First-principles data

## HBO2 (P21)
r2SCAN, of the electrons alone, at long wavelengths results
Δn: 0.066
refractive index n: 1.646
measured: HBO2 (phase not stated): refractive index 1.62 (at 589 nm)

## Sb$_2$TeSe$_2$ (P-3m1)
r2SCAN+rVV10 results
formation energy: -0.19 eV atom⁻¹